Calculated properties

| formula | space group | theory | result |
|---|---|---|---|
| lead bismuth niobate | No. 139 | DFT-r2SCAN | electron effective mass for density of states calculations 1.6 m0; effective density of states at the conduction band edge at room temperature 5.3e+19 per cm³; energy separation between the two lowest conduction bands 0.00 eV; hole effective mass 0.88 m0; hole density-of-states effective mass 2.5 m0; effective DOS N$_{v}$ (T = 300 K) 9.8e+19 per cm³ |
| Be$_{2}$O$_{6}$SnSr$_{2}$ | No. 166 | DFT-r2SCAN | calculated smallest direct gap including spin–orbit coupling (SOC) 3.68 eV |